r2SCAN meta-GGA predicts that the (0 0 1) surface of La₄Na₄Cs₈H₈OF₁₄ [#25] has a surface energy of 0.3 J/m².
r2SCAN meta-GGA predicts that ordered V₃Ni₂Ge₀.₂₅Si₀.₇₅ [#166] has a mean energy of a set of vacancies of 2.13 eV.